compound	symmetry	method	average Bader charge of V [e]	average Bader charge of Co [e]	average Bader charge of Al [e]
Al<sub>4</sub>Co<sub>5</sub>V	P4/mmm	DFT (r2SCAN)	0.99	-1.76	1.95